DFT results

Cs₂RbGaO₃ (C2/m) was studied in r2SCAN, where its E_f equals -1.70 eV atom⁻¹.